Calculations on gaseous CrOCl3 (name: trichlorooxochromium) with G0W0@ωB97X-D3(BJ)//ωB97X-D3(BJ) (remark: not checked against measurements) yield a binding energy of occupied level 1 (counted from the highest, with levels of like energy grouped) of 10.8 eV, a binding energy of occupied level 2 (counted from the highest, with levels of like energy grouped) of 11.7 eV, a binding energy of occupied level 3 (counted from the highest, with levels of like energy grouped) of 11.9 eV, a binding energy of occupied level 4 (counted from the highest, with levels of like energy grouped) of 11.9 eV, a binding energy of occupied level 5 (counted from the highest, with levels of like energy grouped) of 12.2 eV and a binding energy of occupied level 6 (counted from the highest, with levels of like energy grouped) of 13.1 eV.
Calculations on gaseous Ti(NH2)3(NMe2) (name: triamido(dimethylamido)titanium) with G0W0@ωB97X-D3(BJ)//ωB97X-D3(BJ) (remark: not checked against measurements) yield a binding energy of occupied level 1 (counted from the highest, with levels of like energy grouped) of 8.4 eV, a binding energy of occupied level 2 (counted from the highest, with levels of like energy grouped) of 8.9 eV, a binding energy of occupied level 3 (counted from the highest, with levels of like energy grouped) of 9.7 eV, a binding energy of occupied level 4 (counted from the highest, with levels of like energy grouped) of 11.2 eV, a binding energy of occupied level 5 (counted from the highest, with levels of like energy grouped) of 12.2 eV and a binding energy of occupied level 6 (counted from the highest, with levels of like energy grouped) of 12.9 eV.
Calculations on gaseous HfCl3(OSiH3) (name: trichloro(siloxo)hafnium) with G0W0@ωB97X-D3(BJ)//ωB97X-D3(BJ) (remark: not checked against measurements) yield a binding energy of occupied level 1 (counted from the highest, with levels of like energy grouped) of 11.9 eV, a binding energy of occupied level 2 (counted from the highest, with levels of like energy grouped) of 12.0 eV, a binding energy of occupied level 3 (counted from the highest, with levels of like energy grouped) of 12.5 eV, a binding energy of occupied level 4 (counted from the highest, with levels of like energy grouped) of 12.8 eV, a binding energy of occupied level 5 (counted from the highest, with levels of like energy grouped) of 13.3 eV and a binding energy of occupied level 6 (counted from the highest, with levels of like energy grouped) of 13.8 eV.
With G0W0@ωB97X-D3(BJ)//ωB97X-D3(BJ), we obtain for gaseous Si(allyl)Cl3 (name: (allyl)trichlorosilane) a binding energy of occupied level 1 (counted from the highest, with levels of like energy grouped) of 10.0 eV, a binding energy of occupied level 2 (counted from the highest, with levels of like energy grouped) of 11.8 eV, a binding energy of occupied level 3 (counted from the highest, with levels of like energy grouped) of 12.1 eV, a binding energy of occupied level 4 (counted from the highest, with levels of like energy grouped) of 12.8 eV, a binding energy of occupied level 5 (counted from the highest, with levels of like energy grouped) of 13.2 eV and a binding energy of occupied level 6 (counted from the highest, with levels of like energy grouped) of 13.8 eV.
With G0W0@ωB97X-D3(BJ)//ωB97X-D3(BJ), we obtain for gaseous CoClBr2 (name: dibromochlorocobalt) (remark: not checked against measurements) a binding energy of occupied level 1 (counted from the highest, with levels of like energy grouped) of 10.6 eV, a binding energy of occupied level 2 (counted from the highest, with levels of like energy grouped) of 11.0 eV, a binding energy of occupied level 3 (counted from the highest, with levels of like energy grouped) of 11.0 eV, a binding energy of occupied level 4 (counted from the highest, with levels of like energy grouped) of 11.3 eV, a binding energy of occupied level 5 (counted from the highest, with levels of like energy grouped) of 11.4 eV and a binding energy of occupied level 6 (counted from the highest, with levels of like energy grouped) of 11.4 eV.
Calculations on gaseous TaPhF4 (name: tetrafluoro(phenyl)tantalum) with G0W0@ωB97X-D3(BJ)//ωB97X-D3(BJ) (remark: not checked against measurements) yield a binding energy of occupied level 1 (counted from the highest, with levels of like energy grouped) of 9.8 eV, a binding energy of occupied level 2 (counted from the highest, with levels of like energy grouped) of 11.3 eV, a binding energy of occupied level 3 (counted from the highest, with levels of like energy grouped) of 12.7 eV, a binding energy of occupied level 4 (counted from the highest, with levels of like energy grouped) of 13.1 eV, a binding energy of occupied level 5 (counted from the highest, with levels of like energy grouped) of 14.0 eV and a binding energy of occupied level 6 (counted from the highest, with levels of like energy grouped) of 14.5 eV.
With G0W0@ωB97X-D3(BJ)//ωB97X-D3(BJ), we obtain for gaseous Ru(EtCp)Et(CO) (name: carbonyl(ethyl)(ethylcyclopentadienyl)ruthenium) (remark: not checked against measurements) a binding energy of occupied level 1 (counted from the highest, with levels of like energy grouped) of 7.5 eV, a binding energy of occupied level 2 (counted from the highest, with levels of like energy grouped) of 7.6 eV, a binding energy of occupied level 3 (counted from the highest, with levels of like energy grouped) of 8.3 eV, a binding energy of occupied level 4 (counted from the highest, with levels of like energy grouped) of 8.9 eV, a binding energy of occupied level 5 (counted from the highest, with levels of like energy grouped) of 9.4 eV and a binding energy of occupied level 6 (counted from the highest, with levels of like energy grouped) of 10.1 eV.
With G0W0@ωB97X-D3(BJ)//ωB97X-D3(BJ), we obtain for gaseous Ga(PH3) (name: (phosphine)gallium) (remark: not checked against measurements) a binding energy of occupied level 1 (counted from the highest, with levels of like energy grouped) of 5.5 eV, a binding energy of occupied level 2 (counted from the highest, with levels of like energy grouped) of 9.1 eV, a binding energy of occupied level 3 (counted from the highest, with levels of like energy grouped) of 9.5 eV, a binding energy of occupied level 4 (counted from the highest, with levels of like energy grouped) of 12.5 eV, a binding energy of occupied level 5 (counted from the highest, with levels of like energy grouped) of 13.0 eV and a binding energy of occupied level 6 (counted from the highest, with levels of like energy grouped) of 14.1 eV.
With G0W0@ωB97X-D3(BJ)//ωB97X-D3(BJ), we obtain for gaseous PH2(NiPr2) (name: (diisopropylamino)phosphine) a binding energy of occupied level 1 (counted from the highest, with levels of like energy grouped) of 8.4 eV, a binding energy of occupied level 2 (counted from the highest, with levels of like energy grouped) of 9.4 eV, a binding energy of occupied level 3 (counted from the highest, with levels of like energy grouped) of 11.6 eV, a binding energy of occupied level 4 (counted from the highest, with levels of like energy grouped) of 12.1 eV, a binding energy of occupied level 5 (counted from the highest, with levels of like energy grouped) of 12.6 eV and a binding energy of occupied level 6 (counted from the highest, with levels of like energy grouped) of 12.9 eV.
With G0W0@ωB97X-D3(BJ)//ωB97X-D3(BJ), we obtain for gaseous InMe2(NH3) (name: amminedimethylindium) (remark: not checked against measurements) a binding energy of occupied level 1 (counted from the highest, with levels of like energy grouped) of 6.1 eV, a binding energy of occupied level 2 (counted from the highest, with levels of like energy grouped) of 8.4 eV, a binding energy of occupied level 3 (counted from the highest, with levels of like energy grouped) of 8.9 eV, a binding energy of occupied level 4 (counted from the highest, with levels of like energy grouped) of 10.5 eV, a binding energy of occupied level 5 (counted from the highest, with levels of like energy grouped) of 10.9 eV and a binding energy of occupied level 6 (counted from the highest, with levels of like energy grouped) of 13.1 eV.
With G0W0@ωB97X-D3(BJ)//ωB97X-D3(BJ), we obtain for gaseous RuMeF3 (name: trifluoro(methyl)ruthenium) (remark: not checked against measurements; a ground state's spin is unsure) a binding energy of occupied level 1 (counted from the highest, with levels of like energy grouped) of 10.3 eV, a binding energy of occupied level 2 (counted from the highest, with levels of like energy grouped) of 10.9 eV, a binding energy of occupied level 3 (counted from the highest, with levels of like energy grouped) of 11.2 eV, a binding energy of occupied level 4 (counted from the highest, with levels of like energy grouped) of 11.4 eV, a binding energy of occupied level 5 (counted from the highest, with levels of like energy grouped) of 12.6 eV and a binding energy of occupied level 6 (counted from the highest, with levels of like energy grouped) of 12.8 eV.
With G0W0@ωB97X-D3(BJ)//ωB97X-D3(BJ), we obtain for gaseous S(OH)2 (name: dihydroxosulfur) a binding energy of occupied level 1 (counted from the highest, with levels of like energy grouped) of 9.4 eV, a binding energy of occupied level 2 (counted from the highest, with levels of like energy grouped) of 12.4 eV, a binding energy of occupied level 3 (counted from the highest, with levels of like energy grouped) of 12.6 eV, a binding energy of occupied level 4 (counted from the highest, with levels of like energy grouped) of 15.1 eV, a binding energy of occupied level 5 (counted from the highest, with levels of like energy grouped) of 15.6 eV and a binding energy of occupied level 6 (counted from the highest, with levels of like energy grouped) of 16.4 eV.
Calculations on gaseous CFBrI2 (name: bromofluorodiiodomethane) with G0W0@ωB97X-D3(BJ)//ωB97X-D3(BJ) yield a binding energy of occupied level 1 (counted from the highest, with levels of like energy grouped) of 9.7 eV, a binding energy of occupied level 2 (counted from the highest, with levels of like energy grouped) of 10.0 eV, a binding energy of occupied level 3 (counted from the highest, with levels of like energy grouped) of 10.3 eV, a binding energy of occupied level 4 (counted from the highest, with levels of like energy grouped) of 10.8 eV, a binding energy of occupied level 5 (counted from the highest, with levels of like energy grouped) of 11.0 eV and a binding energy of occupied level 6 (counted from the highest, with levels of like energy grouped) of 11.7 eV.
Calculations on gaseous FeCl(CO)2 (name: dicarbonylchloroiron) with G0W0@ωB97X-D3(BJ)//ωB97X-D3(BJ) (remark: not checked against measurements; a ground state's spin is unsure) yield a binding energy of occupied level 1 (counted from the highest, with levels of like energy grouped) of 7.9 eV, a binding energy of occupied level 2 (counted from the highest, with levels of like energy grouped) of 8.3 eV, a binding energy of occupied level 3 (counted from the highest, with levels of like energy grouped) of 9.3 eV, a binding energy of occupied level 4 (counted from the highest, with levels of like energy grouped) of 9.7 eV, a binding energy of occupied level 5 (counted from the highest, with levels of like energy grouped) of 10.2 eV and a binding energy of occupied level 6 (counted from the highest, with levels of like energy grouped) of 10.5 eV.
Calculations on gaseous ZnMe(OMe) (name: methoxo(methyl)zinc) with G0W0@ωB97X-D3(BJ)//ωB97X-D3(BJ) yield a binding energy of occupied level 1 (counted from the highest, with levels of like energy grouped) of 9.8 eV.
With G0W0@ωB97X-D3(BJ)//ωB97X-D3(BJ), we obtain for gaseous Me2C=CH2 (name: isobutene) a binding energy of occupied level 1 (counted from the highest, with levels of like energy grouped) of 9.5 eV, a binding energy of occupied level 2 (counted from the highest, with levels of like energy grouped) of 12.2 eV, a binding energy of occupied level 3 (counted from the highest, with levels of like energy grouped) of 13.1 eV, a binding energy of occupied level 4 (counted from the highest, with levels of like energy grouped) of 13.5 eV, a binding energy of occupied level 5 (counted from the highest, with levels of like energy grouped) of 13.9 eV and a binding energy of occupied level 6 (counted from the highest, with levels of like energy grouped) of 15.2 eV.
With G0W0@ωB97X-D3(BJ)//ωB97X-D3(BJ), we obtain for gaseous Si2 (name: disilicon) (remark: not checked against measurements) a binding energy of occupied level 1 (counted from the highest, with levels of like energy grouped) of 8.0 eV, a binding energy of occupied level 2 (counted from the highest, with levels of like energy grouped) of 8.3 eV, a binding energy of occupied level 3 (counted from the highest, with levels of like energy grouped) of 8.8 eV, a binding energy of occupied level 4 (counted from the highest, with levels of like energy grouped) of 11.9 eV, a binding energy of occupied level 5 (counted from the highest, with levels of like energy grouped) of 12.7 eV and a binding energy of occupied level 6 (counted from the highest, with levels of like energy grouped) of 15.9 eV.
With G0W0@ωB97X-D3(BJ)//ωB97X-D3(BJ), we obtain for gaseous ZnF(acac) (name: (acetylacetonato)fluorozinc) a binding energy of occupied level 1 (counted from the highest, with levels of like energy grouped) of 9.4 eV.
Calculations on gaseous ReO2F3 (name: trifluorodioxorhenium) with G0W0@ωB97X-D3(BJ)//ωB97X-D3(BJ) (remark: not checked against measurements) yield a binding energy of occupied level 1 (counted from the highest, with levels of like energy grouped) of 13.7 eV, a binding energy of occupied level 2 (counted from the highest, with levels of like energy grouped) of 14.3 eV, a binding energy of occupied level 3 (counted from the highest, with levels of like energy grouped) of 14.5 eV, a binding energy of occupied level 4 (counted from the highest, with levels of like energy grouped) of 15.1 eV, a binding energy of occupied level 5 (counted from the highest, with levels of like energy grouped) of 15.5 eV and a binding energy of occupied level 6 (counted from the highest, with levels of like energy grouped) of 15.9 eV.
With G0W0@ωB97X-D3(BJ)//ωB97X-D3(BJ), we obtain for gaseous PH2F (name: fluorophosphine) a binding energy of occupied level 1 (counted from the highest, with levels of like energy grouped) of 10.7 eV, a binding energy of occupied level 2 (counted from the highest, with levels of like energy grouped) of 13.5 eV, a binding energy of occupied level 3 (counted from the highest, with levels of like energy grouped) of 16.1 eV, a binding energy of occupied level 4 (counted from the highest, with levels of like energy grouped) of 16.7 eV and a binding energy of occupied level 5 (counted from the highest, with levels of like energy grouped) of 17.2 eV.
With G0W0@ωB97X-D3(BJ)//ωB97X-D3(BJ), we obtain for gaseous LuMe3 (name: trimethyllutetium) (remark: not checked against measurements) a binding energy of occupied level 1 (counted from the highest, with levels of like energy grouped) of 8.8 eV, a binding energy of occupied level 2 (counted from the highest, with levels of like energy grouped) of 10.0 eV, a binding energy of occupied level 3 (counted from the highest, with levels of like energy grouped) of 13.0 eV, a binding energy of occupied level 4 (counted from the highest, with levels of like energy grouped) of 13.1 eV, a binding energy of occupied level 5 (counted from the highest, with levels of like energy grouped) of 13.2 eV and a binding energy of occupied level 6 (counted from the highest, with levels of like energy grouped) of 15.5 eV.
Calculations on gaseous TeOBr (name: bromooxotellurium) with G0W0@ωB97X-D3(BJ)//ωB97X-D3(BJ) (remark: not checked against measurements) yield a binding energy of occupied level 1 (counted from the highest, with levels of like energy grouped) of 9.0 eV, a binding energy of occupied level 2 (counted from the highest, with levels of like energy grouped) of 10.6 eV, a binding energy of occupied level 3 (counted from the highest, with levels of like energy grouped) of 10.7 eV, a binding energy of occupied level 4 (counted from the highest, with levels of like energy grouped) of 11.0 eV, a binding energy of occupied level 5 (counted from the highest, with levels of like energy grouped) of 11.2 eV and a binding energy of occupied level 6 (counted from the highest, with levels of like energy grouped) of 11.6 eV.
With G0W0@ωB97X-D3(BJ)//ωB97X-D3(BJ), we obtain for gaseous Ni(dmap)2 (name: bis(1-dimethylamino-2-propoxo)nickel) (remark: not checked against measurements) a binding energy of occupied level 1 (counted from the highest, with levels of like energy grouped) of 7.0 eV, a binding energy of occupied level 2 (counted from the highest, with levels of like energy grouped) of 7.5 eV, a binding energy of occupied level 3 (counted from the highest, with levels of like energy grouped) of 8.1 eV, a binding energy of occupied level 4 (counted from the highest, with levels of like energy grouped) of 8.4 eV, a binding energy of occupied level 5 (counted from the highest, with levels of like energy grouped) of 8.8 eV and a binding energy of occupied level 6 (counted from the highest, with levels of like energy grouped) of 8.9 eV.
With G0W0@ωB97X-D3(BJ)//ωB97X-D3(BJ), we obtain for gaseous Zn(NEtMe)2 (name: bis(ethylmethylamido)zinc) a binding energy of occupied level 1 (counted from the highest, with levels of like energy grouped) of 7.8 eV.